DFT results

Q: What does WC give for Al<sub>5</sub>P<sub>2</sub>As<sub>3</sub> (Imm2, No. 44) (remark: doubtful)?
A: The electron effective mass is 0.33 m_e.

Q: What does r²SCAN give for monoclinic nickel tungsten oxide?
A: The electron effective mass is 0.97 m_e.

Q: What does r²SCAN give for Li<sub>7</sub>NbO<sub>6</sub> (R3, No. 146) (-2% biaxial strain in the (0001) plane)?
A: The electron effective mass is 2.64 m_e.

Task: estimate the revPBE+D3(BJ) result for RbNaO (P4/nmm, No. 129).
Answer: electron effective mass 0.38 m_e

Task: estimate the DFT-LDA result for Cd<sub>2</sub>SSe (I2<sub>1</sub>2<sub>1</sub>2<sub>1</sub>, No. 24) (+1% biaxial strain in the (001) plane).
Answer: electron effective mass 0.05 m_e

Task: estimate the GGA-PBE result for baddeleyite-type hafnium(IV) oxide (+1.6% uniaxial strain along [010]).
Answer: electron effective mass 1.27 m_e

Task: estimate the GGA-PBEsol result for a sheet of WMoTe<sub>4</sub> (remark: doubtful).
Answer: electron effective mass 0.50 m_e

Task: estimate the PBE+D3(BJ) result for PbTiI<sub>6</sub> (R3, No. 146) (remark: doubtful).
Answer: electron effective mass 2.72 m_e

Q: What does GGA-PBEsol give for Ge<sub>5</sub>SiN<sub>8</sub> (R-3m, No. 166)?
A: The electron effective mass is 0.40 m_e.

Q: What does GGA-PBE give for Ge2SSe (Pmn21) (remark: doubtful)?
A: The electron effective mass is 0.33 m_e.

Q: What does r²SCAN give for Pb<sub>2</sub>TiHfO<sub>6</sub> (P4/mmm, No. 123) (remark: doubtful)?
A: The electron effective mass is 0.80 m_e.

Q: What does GGA-PBE give for colquiriite-type lithium strontium hexafluoroaluminate?
A: The electron effective mass is 0.57 m_e.